Simulation summary

formula; case; method; remark; result
low-density amorphous structure of InGaZnO4 at 5.53 grams per cubic centimetre; "O atom (bonded to 2 Ga and 1 Zn; 3.96 Å from the defect) at interstitial H (charge -1; as H on metal; nearest metals Zn at 1.6 Å, In at 2.0 Å, Zn at 3.2 Å, Zn at 3.3 Å and In at 3.7 Å)"; r²SCAN; "such values missed their lab check; a learned potential made the glass; usually not the lowest form at this charge"; "quadrupole coupling C_Q of ¹⁷O 4.15 MHz; field-gradient asymmetry η 0.79"
a-In–Ga–Zn–O with cation ratio In:Ga:Zn = 1:1:2; O atom (bonded to 1 Ga and 3 Zn at 1.88 to 2.15 Å), no defects, quench #4; LAK on r²SCAN geometries; "such values missed their lab check; a learned potential made the glass"; quadrupole coupling C_Q of ¹⁷O 2.50 MHz
amorphous Ga-Zn oxide (Ga:Zn = 1:5); O atom (bonded to 4 Zn at 1.95 to 2.09 Å), defect-free, quenched sample 2; r²SCAN with semicore states; "such values missed their lab check; a learned potential made the glass; the sign means little, as η is near 1"; quadrupole coupling C_Q of ¹⁷O -2.01 MHz
a-In–Ga–Zn–O with cation ratio In:Ga:Zn = 2:1:1; O atom (bonded to 3 In and 1 Zn at 2.00 to 2.31 Å), no defects, quench #2; LAK on r²SCAN geometries; "such values missed their lab check; a learned potential made the glass"; quadrupole coupling C_Q of ¹⁷O -1.63 MHz
a-In–Ga–Zn–O with cation ratio In:Ga:Zn = 2:2:1; O atom (bonded to 3 In at 2.07 to 2.12 Å), no defects, quench #2; r²SCAN; "such values missed their lab check; a learned potential made the glass"; "quadrupole coupling C_Q of ¹⁷O 2.71 MHz; field-gradient asymmetry η 0.28"
amorphous In-Zn-O with In:Zn = 1:3; "O atom (bonded to 4 Zn; 2.64 Å from the defect) at interstitial H (charge -1; as H on metal; nearest metals Zn at 1.6 Å, Zn at 1.8 Å, Zn at 1.8 Å, Zn at 2.5 Å and Zn at 3.3 Å)"; HSE06 on r²SCAN geometries; "such values missed their lab check; a learned potential made the glass; usually not the lowest form at this charge"; quadrupole coupling C_Q of ¹⁷O 0.79 MHz
a-In–Ga–Zn–O with cation ratio In:Ga:Zn = 1:3:2; O atom (bonded to 2 In and 2 Zn at 1.92 to 2.14 Å), no defects, quench #7; HSE06 on r²SCAN geometries; "such values missed their lab check; a learned potential made the glass"; quadrupole coupling C_Q of ¹⁷O 2.93 MHz
a-In–Ga–Zn–O with cation ratio In:Ga:Zn = 3:2:1; O atom (bonded to 2 In and 2 Ga at 1.86 to 2.49 Å), no defects, quench #1; LAK on r²SCAN geometries; "such values missed their lab check; a learned potential made the glass; the sign means little, as η is near 1"; quadrupole coupling C_Q of ¹⁷O -2.93 MHz
amorphous In-Zn-O with In:Zn = 2:1; "O atom (bonded to 1 In and 3 Zn; 3.36 Å from the defect) at interstitial H (charge -1; as H on metal; nearest metals Zn at 1.6 Å, Zn at 1.7 Å, In at 3.0 Å, Zn at 3.3 Å and In at 3.4 Å)"; LAK on r²SCAN geometries; "such values missed their lab check; a learned potential made the glass; usually not the lowest form at this charge"; quadrupole coupling C_Q of ¹⁷O 1.10 MHz
a-In–Ga–Zn–O with cation ratio In:Ga:Zn = 5:1:6; O atom (bonded to 2 In and 2 Zn at 1.94 to 2.18 Å), no defects, quench #4; HSE06 on r²SCAN geometries; "such values missed their lab check; a learned potential made the glass"; quadrupole coupling C_Q of ¹⁷O 1.21 MHz
amorphous In-Ga oxide (In:Ga = 3:1); "O atom (bonded to 4 In; 3.52 Å from the defect) at an O vacancy (charge +2; the missing O was bonded to 1 In and 2 Ga; nearest metals Ga at 2.1 Å, In at 2.3 Å, Ga at 2.8 Å, In at 3.4 Å and Ga at 3.4 Å)"; HSE06 on r²SCAN geometries; "such values missed their lab check; a learned potential made the glass; includes a lasting rearrangement of the glass"; quadrupole coupling C_Q of ¹⁷O 3.83 MHz
a-In–Ga–Zn–O with cation ratio In:Ga:Zn = 1:3:6; "O atom (bonded to 1 In, 1 Ga and 2 Zn; 3.74 Å from the defect) at an O vacancy holding one H (charge +1; as H on metal; the missing O was bonded to 1 In, 2 Ga and 1 Zn; nearest metals Ga at 1.8 Å, Zn at 1.9 Å, In at 2.6 Å, Ga at 2.9 Å and Ga at 3.3 Å)"; r²SCAN; "such values missed their lab check; a learned potential made the glass; includes a lasting rearrangement of the glass"; "quadrupole coupling C_Q of ¹⁷O 3.46 MHz; field-gradient asymmetry η 0.56"